DFT results

The reaction CH3* + H* → CH4(g) (recombinative desorption) at two bonded surface atoms (In-CH3 and P-H) on otherwise clean InP(111)A-2×2 (1.80 nm² cell) was studied in r²SCAN+rVV10, where its QTAIM (Bader) charge of the reacting In atom at the transition state equals 0.99 e, its QTAIM (Bader) charge of the reacting P atom at the transition state equals -0.72 e, its QTAIM (Bader) charge of the reacting H atom at the transition state equals 0.08 e and its QTAIM (Bader) charge of the reacting C atom at the transition state equals -0.39 e.